Calculated properties

1. CsCl-type AlIr, neutral vacancy on the Ir sublattice, 32-atom simulation cell: PBEsol mean outward shift of the defect site's first shell of neighbours -0.122 Å, largest shift of a host atom 0.122 Å
2. NbPtSSe₃ in P3m1, neutral Se antisite on the S site, 24-atom simulation cell: PBE+D3(BJ) mean outward shift of the defect site's first shell of neighbours 0.173 Å, largest shift of a host atom 0.214 Å
3. K₄ZnAs₂ (potassium zinc arsenide) in R-3m, neutral vacancy on the K sublattice (10-fold site), 28-atom simulation cell: PBEsol mean outward shift of the defect site's first shell of neighbours -0.112 Å, largest shift of a host atom 0.372 Å
4. MoS₃SeTi in P3m1, neutral Se antisite on the Mo site, 24-atom simulation cell: r²SCAN+D3(BJ) mean outward shift of the defect site's first shell of neighbours 0.103 Å, largest shift of a host atom 0.135 Å
5. ordered HfSSe₀.₅Te₀.₅ in P3m1, neutral vacancy on the Se sublattice, 24-atom simulation cell: rVV10 mean outward shift of the defect site's first shell of neighbours 0.038 Å, largest shift of a host atom 0.044 Å
6. Si2CGe in R3m, neutral Si-on-C antisite, 28-atom cell: PBEsol mean outward shift of the defect site's first shell of neighbours 0.322 Å, largest shift of a host atom 0.405 Å
7. GeSnO4 in Pmn21, neutral O vacancy (next to 3 Ge), 24-atom cell: PBEsol mean outward shift of the defect site's first shell of neighbours -0.002 Å, largest shift of a host atom 0.165 Å
8. HfS₃SeSn in P3m1, neutral vacancy on the S sublattice (site 1 of 3), 24-atom simulation cell: r²SCAN+D3(BJ) mean outward shift of the defect site's first shell of neighbours 0.017 Å, largest shift of a host atom 0.655 Å
9. Au3AgIn in P3m1, neutral Au vacancy (next to 3 Ag, 6 Au and 2 In), 30-atom cell: PBE mean outward shift of the defect site's first shell of neighbours -0.134 Å, largest shift of a host atom 0.520 Å
10. MgCdZnO₃ (magnesium cadmium zinc oxide) in P-3m1, neutral vacancy on the O sublattice (next to 6 Mg), 48-atom simulation cell: PBE mean outward shift of the defect site's first shell of neighbours 0.100 Å, largest shift of a host atom 0.101 Å
11. ordered Ta₀.₈₇₅Nb₀.₁₂₅C in C2/m, neutral vacancy on the Ta sublattice (site 1 of 4), 32-atom simulation cell: PBE mean outward shift of the defect site's first shell of neighbours 0.042 Å, largest shift of a host atom 0.095 Å
12. lautite (AsCuS), neutral Cu antisite on the S site, 24-atom simulation cell: r²SCAN mean outward shift of the defect site's first shell of neighbours 0.149 Å, largest shift of a host atom 0.268 Å